BiIn2FeO6 (R3) by PBEsol (remark: not the ground state; without LO-TO splitting) → top optical phonon 572 cm-1
Bi3O4At (P4/mmm) by PET-MAD-S 1.6 (machine-learned potential) (remark: without LO-TO splitting) → top optical phonon 465 cm-1
BaFI (P4/nmm), lattice parameters set to BaFBr values by PBEsol (remark: without LO-TO splitting) → top optical phonon 277 cm-1
MnAu3Al (P21/m) by PBEsol (remark: without LO-TO splitting) → top optical phonon 238 cm-1
VZnCd2Pb3 (C2/m) by PBEsol (remark: not the ground state; without LO-TO splitting) → top optical phonon 157 cm-1
CSe2 (Pa-3), at 6 GPa by vdW-DF2 (remark: without LO-TO splitting) → top optical phonon 1225 cm-1
RbGaP (C2/m) by PET-MAD-S 1.6 (machine-learned potential) (remark: without LO-TO splitting) → top optical phonon 290 cm-1
Cs3NaNb4O12 (Im-3m) by SevenNet-0 (machine-learned potential) (remark: without LO-TO splitting) → top optical phonon 759 cm-1
In4Al2P3As3 (P3m1) by GFN1-xTB (tight binding) (remark: without LO-TO splitting) → top optical phonon 405 cm-1
TiAu3 (Pm-3m) by MACE-MPA-0 (machine-learned potential) (remark: without LO-TO splitting) → top optical phonon 117 cm-1
Na2SnCl4I2 (I4/mmm) by MACE-MPA-0 (machine-learned potential) (remark: without LO-TO splitting) → top optical phonon 300 cm-1
LuAuSnS3 (Cmcm) by PET-OMat-S (machine-learned potential) (remark: without LO-TO splitting) → top optical phonon 338 cm-1